Computed values

formula  space group  case  functional  remark  result  experiment
RuRh  C2/m  (001) surface, 12.3 Å film  GGA-PBEsol  -  work function 5.14 eV  -
Na3N  P6/mmm  O substituting for N, 1 in 8  GGA-PBEsol  -  density of states within about 0.4 eV of the Fermi level 0.098 states/eV per atom  -
hexagonal Ge2Sb2Te5  P-3m1  neutral Sb vacancy, 36-atom cell  rev-vdW-DF2  -  computed widest gap near the Fermi level 0.482 eV; computed gap between filled and empty levels 0.000 eV  undoped Ge2Sb2Te5 (hexagonal, P-3m1): optical gap 0.5 eV
InGa2SbAs2(11-20) surface  P3m1, trigonal  6.4 Å thick layer  GGA-PBE  -  ionization potential 4.87 eV  -
WC-type molybdenum mononitride(11-20) surface  -  7.1 Å thick layer  r²SCAN  -  work function 4.33 eV  MoN (phase not stated): work function 5.33 eV (capacitor top electrode material)
BeGeAs2  R3m, rhombohedral  -  GGA-PBE  without LO-TO splitting  highest zone-center phonon 508 cm-1  -
Y2Pd2Pb(100) surface  P4/mbm, tetragonal  7.7 Å thick layer  GGA-PBEsol  -  surface energy 1.32 J/m2  -
molybdenum disulfide  -  substitutional chlorine on the sulfur site in a sheet, 12.5% Cl substitution  LDA  doubtful  net spin moment of the cell 0.440 μB; largest spin moment on one atom 0.098 μB  -
TaSn2S3Se3  -  substitutional iodine on the sulfur site (site 1 of 3) in a sheet, 1 out of 9  GGA-PBEsol  -  density of states within about 0.4 eV of the Fermi level 0.312 states/eV per atom  -
In2AlP2As  P3m1  Te substituting for As, 1 in 4  MS2  doubtful: it includes the strain energy of another functional's geometry  substitution energy 1.04 eV  -
Si2GeSn  P3m1  (11-20) surface, 4.1 Å film, hydrogen-capped  LDA  -  electron affinity 2.98 eV  -
PtAl(110) surface  P4/mmm, tetragonal  4.5 Å thick layer  GGA-PBEsol  -  density of states within about 0.2 eV of the Fermi level 0.388 states/eV per atom  -
alpha-titanium nitride iodide  Pmmn, orthorhombic  two-dimensional structure, 1L nanosheet  MACE-MPA-0 (machine-learned potential)  doubtful: it includes the strain energy of another functional's geometry  formation energy -1.27 eV/atom  -
Si3GeSn2(100) surface  I-4m2, tetragonal  hydrogen-terminated film, 6.2 Å thick  PW91  -  computed smallest direct gap 1.098 eV  -
Si2CGe  Cm, monoclinic  neutral germanium vacancy (site 2 of 3), 36 atoms per supercell, pure elements as reference  PET-OMAD-S (machine-learned potential)  -  formation energy 1.22 eV  -
Sb6Se2Te7  C2/m, monoclinic  two-dimensional structure, 1L nanosheet  rev-vdW-DF2  -  formation energy -0.08 eV/atom  -
HfPd2  -  (110)-oriented film, ~10 Å thick, outermost Pd replaced by Au  GGA-PBE  -  density of states within about 0.2 eV of the Fermi level 0.481 states/eV per atom  -
Be2YNbSi2  P-3m1  (11-20) surface, 3.7 Å film  r²SCAN  -  surface energy 2.03 J/m2  -
2H-silicon carbide  -  neutral antisite silicon on the carbon sublattice, biaxially strained by +1.5% in the (0001) plane, supercell of 36 atoms, carbon-rich  revPBE+D3  doubtful: it includes the strain energy of another functional's geometry  formation energy 4.25 eV  -
HfTi2N3(10-10) surface  P-3m1, trigonal  8.0 Å thick layer  GGA-PBE  -  surface energy 2.51 J/m2  -
zirconia(100) surface  Pca21, orthorhombic  10.5 Å thick layer  GGA-PBE  -  ionization potential 7.14 eV  -
Zr2PtZn  P4mm, tetragonal  substitutional aluminum on the zinc site, 25% Al substitution  GGA-PBEsol  -  density of states within about 0.4 eV of the Fermi level 0.597 states/eV per atom  -
HfTaC2  R-3m, rhombohedral  substitutional tungsten on the tantalum site, 25% W substitution  MS2  -  density of states within about 0.4 eV of the Fermi level 0.282 states/eV per atom  -
TiO2(B)  C2/m  (001) surface, 12.5 Å film  PET-OMat-S (machine-learned potential)  -  surface energy 0.39 J/m2  TiO2 (rutile, P42/mnm): mean surface energy 2.2 J/m² (surface enthalpy)